Formula & Space group & Functional & Remark & Mixing enthalpy with respect to P63/mmc GdCd3 and P63/mmc LaCd3 [meV/atom] \\
\hline
hexagonal LaGdCd6 & No. 187 & hybrid DFT (HSE06) & doubtful: it includes the strain energy of another functional's geometry & 6.600 \\